Computed values

We ran HSE06 on the titanium tin telluride Ti4SnTe8 in #166 and found that its magnitude of the largest Ti magnetic moment within atomic spheres is 0.71 μ_B.

We ran r²SCAN+rVV10 on KCuRhBr6 in C2 and found that its Nv at room temperature is 2.6e+20 cm⁻³, its E(VB) − E(VB−1) in the spin channel of the valence-band maximum is 0.20 eV and its magnitude of the VBM offset between spin channels is 0.23 eV.